formula	space group	system	method	(+/0) charge transition level above the VBM [eV]	(+/0) charge transition level below the CBM [eV]	(0/−) charge transition level above the VBM [eV]	(0/−) charge transition level below the CBM [eV]
CsAs$_{2}$Se$_{3}$	Pnma	$\mathrm{Cl_{Se}}$ center, site 4c at 0.09 0.25 0.59	HSE06	1.32	0.76	1.34	0.74